DFT results

Crystal & Symmetry & Functional & Mean atomic volume [Å³ per atom] \\
\hline
rhombohedral NaSScSe & R3m & GAM & 25 \\